Simulation summary

compound; space group; system; theory; result
rutile MgF2; P42/mnm; Sc on Mg's site; r2SCAN; "Bader charge on Sc for defect charge state q = +1 2.28 e; Bader charge on Sc for defect charge state q = 0 1.70 e"
2H-MoS2; P63/mmc; Sc_{Mo} center; r²SCAN+rVV10; "Bader charge on Sc for defect charge state q = 0 1.67 e; Bader charge on Sc for defect charge state q = -1 1.65 e; Bader charge on Sc for defect charge state q = -2 1.64 e; Bader charge on Sc for defect charge state q = -3 1.62 e"